First-principles data

compound & space group & case & theory & remark & energy of substitution [eV] \\
\hline
PdAuSn8 & C2 & Bi substituting for Sn (site 2 of 2), 1 in 24 & DFT-PBEsol & - & 0.2 \\
YSc$_{2}$N$_{3}$ & C2/m & S dopant on a N site (site 2 of 2), 1 in 15 & DFT-PBEsol & doubtful & 0.4 \\
CoNiSi$_{4}$ & R-3m & Pt dopant on a Co site, 1 in 4 & SCAN & doubtful: it includes the strain energy of another functional's geometry & -0.1 \\
Ga$_{3}$NP$_{2}$ & P3m1 & O dopant on a N site, 1 in 4 & DFT-PBE & doubtful: it includes the strain energy of another functional's geometry & -2.5 \\